DFT results

Task: estimate the r2SCAN result for SrTiNiP2 (space group I-4m2, no. 119).
Answer: number of electrons in occupied 3d states per Ti atom 3.0, Ti 3d-band center vs. E_F (occupied states) -2.64 eV, number of electrons in occupied 3d states per Ni atom 8.9, Ni 3d-band center vs. E_F (occupied states) -1.94 eV, number of electrons in occupied 3p states per P atom 4.2 and P 3p-band center vs. E_F (occupied states) -3.67 eV

Q: What does r2SCAN+U give for β-NaVO(PO4)?
A: The number of electrons in occupied 3d states per V atom is 3.0, the VBM-referenced center of mass of the occupied V 3d partial DOS is -3.41 eV, the number of electrons in occupied 3p states per P atom is 1.0, the VBM-referenced center of mass of the occupied P 3p partial DOS is -6.11 eV, the number of electrons in occupied 2p states per O atom is 5.0 and the VBM-referenced center of mass of the occupied O 2p partial DOS is -3.78 eV.

Q: What does r2SCAN give for K3NbO3S (space group P2_1/m, no. 11)?
A: The number of electrons in occupied 3p states per S atom is 5.0 and the VBM-referenced center of mass of the occupied S 3p partial DOS is -0.65 eV.

Q: What does r2SCAN+U give for PuTcF7 (space group P2_1, no. 4)?
A: The number of electrons in occupied 6d states per Pu atom is 0.9, the VBM-referenced center of mass of the occupied Pu 6d partial DOS is -6.13 eV, the number of electrons in occupied 5f states per Pu atom is 5.1, the VBM-referenced center of mass of the occupied Pu 5f partial DOS is -0.60 eV, the number of electrons in occupied 4d states per Tc atom is 4.5 and the VBM-referenced center of mass of the occupied Tc 4d partial DOS is -4.70 eV.

Task: estimate the r2SCAN+rVV10 result for LaPTe (space group Pnma, no. 62).
Answer: number of electrons in occupied 5d states per La atom 2.0, VBM-referenced center of mass of the occupied La 5d partial DOS -2.75 eV, number of electrons in occupied 4f states per La atom 0.2, VBM-referenced center of mass of the occupied La 4f partial DOS -1.33 eV, number of electrons in occupied 3p states per P atom 3.5 and VBM-referenced center of mass of the occupied P 3p partial DOS -3.37 eV

Task: estimate the r2SCAN result for Ca8GaSn2 (space group C2/m, no. 12).
Answer: number of electrons in occupied 4s states per Ga atom 1.7, Ga 4s-band center vs. E_F (occupied states) -6.04 eV, number of electrons in occupied 4p states per Ga atom 3.7, Ga 4p-band center vs. E_F (occupied states) -1.37 eV, number of electrons in occupied 5s states per Sn atom 1.7 and Sn 5s-band center vs. E_F (occupied states) -7.50 eV

Q: What does r2SCAN give for Lu2(CN2)3 (space group R-3c, no. 167)?
A: The number of electrons in occupied 5d states per Lu atom is 1.3, the VBM-referenced center of mass of the occupied Lu 5d partial DOS is -3.71 eV, the number of electrons in occupied 4f states per Lu atom is 14, the VBM-referenced center of mass of the occupied Lu 4f partial DOS is -2.63 eV, the number of electrons in occupied 2p states per C atom is 1.9 and the VBM-referenced center of mass of the occupied C 2p partial DOS is -4.55 eV.

Task: estimate the r2SCAN result for Hf2ZrNbO (space group P4/mmm).
Answer: number of electrons in occupied 5d states per Hf atom 2.8, Hf 5d-band center vs. E_F (occupied states) -2.14 eV, number of electrons in occupied 4d states per Zr atom 2.9, Zr 4d-band center vs. E_F (occupied states) -1.99 eV, number of electrons in occupied 4d states per Nb atom 4.3 and Nb 4d-band center vs. E_F (occupied states) -1.59 eV

Task: estimate the r2SCAN result for Mg4In3 (space group I4/mmm, no. 139).
Answer: number of electrons in occupied 5s states per In atom 1.5, In 5s-band center vs. E_F (occupied states) -5.32 eV, number of electrons in occupied 5p states per In atom 2.8 and In 5p-band center vs. E_F (occupied states) -2.86 eV

Task: estimate the r2SCAN result for PaPuP2 (space group R-3m, no. 166).
Answer: number of electrons in occupied 3p states per P atom 3.4 and P 3p-band center vs. E_F (occupied states) -3.01 eV

Q: What does r2SCAN give for Hg(HF2)2 (space group Fddd)?
A: The number of electrons in occupied 5d states per Hg atom is 9.9, the VBM-referenced center of mass of the occupied Hg 5d partial DOS is -2.79 eV, the number of electrons in occupied 1s states per H atom is 0.3, the VBM-referenced center of mass of the occupied H 1s partial DOS is -5.85 eV, the number of electrons in occupied 2p states per F atom is 5.7 and the VBM-referenced center of mass of the occupied F 2p partial DOS is -2.04 eV.

Q: What does r2SCAN+rVV10 give for RbHgInBr4 (space group C2/m, no. 12)?
A: The number of electrons in occupied 4p states per Rb atom is 6.0, the VBM-referenced center of mass of the occupied Rb 4p partial DOS is -10.75 eV, the number of electrons in occupied 5d states per Hg atom is 10, the VBM-referenced center of mass of the occupied Hg 5d partial DOS is -4.57 eV, the number of electrons in occupied 5s states per In atom is 0.9 and the VBM-referenced center of mass of the occupied In 5s partial DOS is -7.18 eV.

Task: estimate the r2SCAN result for TaRhSi (space group Pnma, no. 62).
Answer: number of electrons in occupied 5d states per Ta atom 4.0, Ta 5d-band center vs. E_F (occupied states) -2.83 eV, number of electrons in occupied 4d states per Rh atom 8.3, Rh 4d-band center vs. E_F (occupied states) -3.57 eV, number of electrons in occupied 3p states per Si atom 2.9 and Si 3p-band center vs. E_F (occupied states) -4.32 eV

Task: estimate the r2SCAN result for BiAm3Sn4O14 (space group R-3m).
Answer: number of electrons in occupied 6s states per Bi atom 1.8, VBM-referenced center of mass of the occupied Bi 6s partial DOS -9.81 eV, number of electrons in occupied 6p states per Bi atom 1.2, VBM-referenced center of mass of the occupied Bi 6p partial DOS -5.59 eV, number of electrons in occupied 6d states per Am atom 1.1 and VBM-referenced center of mass of the occupied Am 6d partial DOS -4.79 eV

Q: What does r2SCAN give for AgScSnS3 (space group Pnma, no. 62)?
A: The number of electrons in occupied 4d states per Ag atom is 9.8, the VBM-referenced center of mass of the occupied Ag 4d partial DOS is -3.76 eV, the number of electrons in occupied 3d states per Sc atom is 1.6, the number of electrons in occupied 5s states per Sn atom is 1.7, the VBM-referenced center of mass of the occupied Sn 5s partial DOS is -5.98 eV and the number of electrons in occupied 5p states per Sn atom is 2.0.

Q: What does r2SCAN give for SrPd4SbP2 (space group P4/mmm)?
A: The number of electrons in occupied 3p states per P atom is 3.8 and the P 3p-band center vs. E_F (occupied states) is -4.27 eV.

Q: What does r2SCAN give for Mg5Zn2In4 (space group Pbam, no. 55)?
A: The number of electrons in occupied 3d states per Zn atom is 10, the Zn 3d-band center vs. E_F (occupied states) is -7.81 eV, the number of electrons in occupied 5s states per In atom is 1.5, the In 5s-band center vs. E_F (occupied states) is -5.50 eV, the number of electrons in occupied 5p states per In atom is 2.9 and the In 5p-band center vs. E_F (occupied states) is -3.08 eV.

Task: estimate the r2SCAN+rVV10 result for C14H20Cl2N2Na2O7S2 (space group C2, no. 5).
Answer: number of electrons in occupied 1s states per H atom 0.6, VBM-referenced center of mass of the occupied H 1s partial DOS -5.48 eV, number of electrons in occupied 3p states per S atom 1.5, VBM-referenced center of mass of the occupied S 3p partial DOS -6.95 eV, number of electrons in occupied 3p states per Cl atom 4.9 and VBM-referenced center of mass of the occupied Cl 3p partial DOS -2.99 eV

Q: What does r2SCAN give for GeO2 (space group P6_322, no. 182)?
A: The number of electrons in occupied 4s states per Ge atom is 0.5, the VBM-referenced center of mass of the occupied Ge 4s partial DOS is -7.55 eV, the number of electrons in occupied 4p states per Ge atom is 0.9, the VBM-referenced center of mass of the occupied Ge 4p partial DOS is -3.93 eV, the number of electrons in occupied 2p states per O atom is 5.1 and the VBM-referenced center of mass of the occupied O 2p partial DOS is -2.02 eV.

Task: estimate the r2SCAN+U result for CuMoSbO6 (space group P4_2nm, no. 102).
Answer: number of electrons in occupied 5p states per Sb atom 1.0, VBM-referenced center of mass of the occupied Sb 5p partial DOS -6.25 eV, number of electrons in occupied 2p states per O atom 5.0 and VBM-referenced center of mass of the occupied O 2p partial DOS -4.06 eV

Q: What does r2SCAN give for Ca4SbAsO (space group I4mm, no. 107)?
A: The number of electrons in occupied 5s states per Sb atom is 1.8, the VBM-referenced center of mass of the occupied Sb 5s partial DOS is -8.29 eV, the number of electrons in occupied 5p states per Sb atom is 5.0, the VBM-referenced center of mass of the occupied Sb 5p partial DOS is -1.35 eV, the number of electrons in occupied 4s states per As atom is 1.8 and the VBM-referenced center of mass of the occupied As 4s partial DOS is -9.46 eV.

Q: What does r2SCAN give for U2Pt2In (space group P4/mbm)?
A: The number of electrons in occupied 5s states per In atom is 1.1, the In 5s-band center vs. E_F (occupied states) is -5.65 eV, the number of electrons in occupied 5p states per In atom is 1.9 and the In 5p-band center vs. E_F (occupied states) is -2.48 eV.

Q: What does r2SCAN give for Mo2Rh3Pt3 (space group Pm, no. 6)?
A: The number of electrons in occupied 4d states per Mo atom is 5.1, the Mo 4d-band center vs. E_F (occupied states) is -3.47 eV, the number of electrons in occupied 4d states per Rh atom is 8.2, the Rh 4d-band center vs. E_F (occupied states) is -3.20 eV, the number of electrons in occupied 5d states per Pt atom is 8.8 and the Pt 5d-band center vs. E_F (occupied states) is -4.29 eV.

Q: What does r2SCAN give for MgNiRhAl (space group F-43m, no. 216)?
A: The number of electrons in occupied 3d states per Ni atom is 9.0, the Ni 3d-band center vs. E_F (occupied states) is -2.12 eV, the number of electrons in occupied 4d states per Rh atom is 8.7, the Rh 4d-band center vs. E_F (occupied states) is -3.06 eV, the number of electrons in occupied 3p states per Al atom is 2.6 and the Al 3p-band center vs. E_F (occupied states) is -3.84 eV.